DFT results

r²SCAN+rVV10 run on a 5-atom Fe cluster on α-cristobalite SiO2(101) with 4.9 single silanols per nm², lowest form found, unreacted with the surface (remark: this method missed its lab check; may include a change of the surface itself; rests on an intact structure that is metastable against reacting with the surface) finished: detachment energy of one atom to an isolated adatom = 2.73 eV